{"compound": "triclinic Ni6V6O19Cl2", "space_group": "P1, #1", "system": "dopants on mutually distant sites", "method": "r2SCAN", "remark": "doubtful", "shortest Cl–Cl distance [Å]": 4.654}
{"compound": "monoclinic Hf2Pd2Te7Cl", "space_group": "Cm, #8", "system": "dopants on mutually distant sites", "method": "r2SCAN+rVV10", "shortest Cl–Cl distance [Å]": 7.285}